Simulation summary

ωB97X-D3(BJ) run on gas-phase protolysis Ni(CH2CHCH2)Cp + HBr → Ni(CH2CHCH2)Br + CpH finished: Ni–Br internuclear separation for the new bond in the first-listed product = 2.21 Å, Mayer bond order between the newly bonded Ni and Br atoms in the first product = 0.92, q_Ni (Hirshfeld, product 1) = 0.14 e, H-C bond length in the second product (bond formed by the reaction) = 1.11 Å, BO_Mayer(H–C) of the new bond in product 2 = 0.92